Simulation summary

Task: estimate the DFT (LDA) result for tetragonal (P42/nmc) ZrO2 with Al on 6.25% of the cation sites and F on 3.12% of the anion sites (stress-free, one quasi-random Zr30Al2O62F2 cell) (remark: not checked against measurements).
Answer: ⟨ε∞⟩ 5.37

Q: What does ωB97M-V//ωB97X-D3(BJ) give for the gas-phase dissociative electron attachment e⁻ + SiMe2(NHSiMe3) → SiMe(NHSiMe3) + CH3⁻ (remark: not checked against measurements)?
A: The Eth (thermochemical, 0 K) is 1.98 eV.

Task: estimate the HISS result for vanadium (V, which isn't a vacancy) on Si's site in alpha-quartz SiO2 in P3221 (net spin 0 μB at charge +1 and 1 μB at charge 0) (remark: such values missed their lab check).
Answer: vertical photoluminescence energy for electron capture at charge +1 4.55 eV, vertical optical ionization energy, electron to the conduction band, initial charge state 0 7.23 eV, vertical photoluminescence energy for hole capture at charge 0 1.75 eV and vertical hole photoionization energy of the defect in charge state +1 4.43 eV

Task: estimate the HSE06 on r2SCAN geometries result for the perfect 60° dislocation in ZnSe in F-43m (Burgers vector 1/2⟨110⟩, line along ⟨110⟩, glide plane (111), core structure: glide set, with a 5/7 ring and a single period, dipole array with cores 20 Å apart) (remark: the same calculation in r2SCAN missed its lab check; depends a little on where the elastic correction puts the line; the structures' cores lie at unlike spacings).
Answer: relative core energy ΔE_core (vs the r2SCAN ground-state core, mean of Se and Zn cores) 0.130 eV/Å

Q: What does RPBE//rev-vdW-DF2 give for the splitting of surface-bound C₂H₂ into 2 surface-bound CH fragments on silicon-terminated Mo₅Si₃(110) (remark: not checked against measurements)?
A: The ΔE_rxn (species adsorbed separately) is 0.17 eV.

Q: What does DFT-HSE06 give for interstitial Tc in diamond cubic Si in Fd-3m (in its lowest form at each charge)?
A: The (0/1-) thermodynamic transition level above the valence band edge is 0.97 eV, the ∂(ε(0/-1) − E_VBM)/∂P is -8 meV/GPa and the pressure coefficient of the (0/-1) transition level relative to the conduction band, as depth below the CBM is -10 meV/GPa.

Task: estimate the r2SCAN on HSE06 geometries result for a Mg-site vacancy in magnesia (charge 0, spin 1, about D4h symmetry, nucleus: Mg with 6 O at 2.01 to 2.23 Å, 2.23 Å from the atom with the most spin, mean of 2 alike) (remark: HSE06, which gave the structure, may spread the hole too far).
Answer: ²⁵Mg NQCC 4.59 MHz and spin density integrated over the atom's Voronoi cell 0.005 electrons

Q: What does HSE06 at r2SCAN's lattice give for O-site C in β-gallium(III) oxide in C2/m, monoclinic (charge +4, at a 4-fold site of Ga and a 3-fold site of O, C1 symmetry, local vibrational mode: the 3rd highest of 3 found about its light atoms, mostly of atoms other than the defect's C) (remark: its lab check passed, but had no case like this; further local modes may be missing)?
A: The harmonic wavenumber for a supercell of 80 lattice sites with single-k-point sampling is 1109 cm-1.